Simulation summary

When V2RuC (R-3m, No. 166) is calculated with r²SCAN, the absolute value of the nuclear quadrupole coupling constant of ruthenium is 40.3 MHz, the highest nuclear quadrupole resonance frequency of ruthenium is 12.1 MHz, the electric field gradient Vzz at C is 0.09 ×10²¹ V/m² and the electric field gradient asymmetry η at the carbon nucleus is 0.00. We ran r2SCAN+rVV10 on CH8CuN2O5P2 (C2/c) and found that its absolute value of the nuclear quadrupole coupling constant of copper is 97.8 MHz, its highest nuclear quadrupole resonance frequency of copper is 49.0 MHz, its electric field gradient Vzz at C is 2.97 ×10²¹ V/m², its electric field gradient asymmetry η at the carbon nucleus is 0.02, its electric field gradient Vzz at P is -1.88 ×10²¹ V/m² and its electric field gradient asymmetry η at the phosphorus nucleus is 0.56. We ran r²SCAN on FrCuCoS2 (I-4m2, No. 119) and found that its absolute value of the nuclear quadrupole coupling constant of sulfur is 3.71 MHz and its highest nuclear quadrupole resonance frequency of sulfur is 2.09 MHz. When CaCu2ZnSi (Imm2, No. 44) is calculated with r²SCAN, the absolute value of the nuclear quadrupole coupling constant of zinc is 6.49 MHz, the highest nuclear quadrupole resonance frequency of zinc is 1.94 MHz, the electric field gradient Vzz at Si is 1.61 ×10²¹ V/m² and the electric field gradient asymmetry η at the silicon nucleus is 0.20. We ran r2SCAN+rVV10 on CaLa2Te2 (P4/mbm, No. 127) and found that its absolute value of the nuclear quadrupole coupling constant of lanthanum is 30.7 MHz, its highest nuclear quadrupole resonance frequency of lanthanum is 5.98 MHz, its electric field gradient Vzz at Te is 8.25 ×10²¹ V/m² and its electric field gradient asymmetry η at the tellurium nucleus is 0.02. We ran r²SCAN on RbK3O2 (P-4m2, No. 115) and found that its absolute value of the nuclear quadrupole coupling constant of oxygen is 0.461 MHz and its highest nuclear quadrupole resonance frequency of oxygen is 0.122 MHz. When Ti5Ge2Sb (I4/mcm, No. 140) is calculated with r²SCAN, the absolute value of the nuclear quadrupole coupling constant of antimony is 83.6 MHz and the highest nuclear quadrupole resonance frequency of antimony is 25.1 MHz. We ran r²SCAN on LaCoGa2 (Cmmm, No. 65) and found that its absolute value of the nuclear quadrupole coupling constant of cobalt is 59.3 MHz and its highest nuclear quadrupole resonance frequency of cobalt is 12.4 MHz.